Simulation summary

- Cu2MoO5 (C2/m, monoclinic), (10-1) surface: r²SCAN ionization energy 6.64 eV